Calculated properties

1. wurtzite-structured Zn0.67Mg0.33O(0001) thin film with zirconium-terminated ZrB2(0001) top and bottom electrodes shorted together, 8 cation planes thick, ordered alloy with zigzag chains of the rarer cation, AlB2-type ZrB2 strained to fit the film, single domain, planes counted from the interface that the polarization points away from: r2SCAN+rVV10 (remark: not checked against measurements; an interface reacted) g(E_F) for cation layer 1 0.016 per eV per cation, g(E_F) for cation layer 2 0.019 per eV per cation, g(E_F) for cation layer 3 0.014 per eV per cation, g(E_F) for cation layer 4 0.0081 per eV per cation, g(E_F) for cation layer 5 0.0035 per eV per cation, g(E_F) for cation layer 6 0.0017 per eV per cation
2. MFM capacitor of P4mm-phase BaTiO3 (001) with its O-terminated IrO2(110) top and bottom electrodes shorted, 11 cation planes thick, ending in TiO2, rutile IrO2 strained to fit the film, abrupt single-domain model, polarity named as it started, planes counted from the interface that the polarization points away from: r2SCAN+rVV10 (remark: not checked against measurements; the film didn't stay uniform, so its phase and any polarization are only the starting ones) g(E_F) for cation layer 1 0.038 per eV per cation, g(E_F) for cation layer 2 0.00079 per eV per cation, g(E_F) for cation layer 3 0.00054 per eV per cation, g(E_F) for cation layer 4 1.2e-05 per eV per cation, g(E_F) for cation layer 5 3.2e-05 per eV per cation, g(E_F) for cation layer 6 5.1e-07 per eV per cation
3. wurtzite-structured Ga0.67Sc0.33N(0001) thin film with titanium-terminated TiB2(0001) top and bottom electrodes shorted together, 8 cation planes thick, ordered alloy with zigzag chains of the rarer cation, AlB2-type TiB2 strained to fit the film, single domain, planes counted from the interface that the polarization points away from: r2SCAN+rVV10 (remark: not checked against measurements; the electrode is strained by up to 5.3%; an interface reacted) g(E_F) for cation layer 1 0.19 per eV per cation, g(E_F) for cation layer 2 0.074 per eV per cation, g(E_F) for cation layer 3 0.0085 per eV per cation, g(E_F) for cation layer 4 0.0017 per eV per cation, g(E_F) for cation layer 5 0.00069 per eV per cation, g(E_F) for cation layer 6 0.0054 per eV per cation
4. short-circuited Al(111)/wurtzite AlN(0001)/Al(111) capacitor, 12 cation planes thick, fcc Al strained to fit the film, abrupt single-domain model, planes counted from the interface that the polarization points away from: r2SCAN+rVV10 (remark: not checked against measurements; an electrode reconstructed) g(E_F) for cation layer 1 0.0036 per eV per cation, g(E_F) for cation layer 2 0.00035 per eV per cation, g(E_F) for cation layer 3 3.3e-05 per eV per cation, g(E_F) for cation layer 4 3.4e-06 per eV per cation, g(E_F) for cation layer 5 3.5e-07 per eV per cation, g(E_F) for cation layer 6 7.7e-08 per eV per cation